{"formula": "SnAu", "sg": "P6/mmm", "xc": "DFT (r2SCAN)", "remark": "without LO-TO splitting", "highest optical phonon frequency at Γ [cm^-1]": 139}
{"formula": "La2PAs", "sg": "R-3m", "xc": "DFT (PBEsol)", "remark": "without LO-TO splitting", "highest optical phonon frequency at Γ [cm^-1]": 231}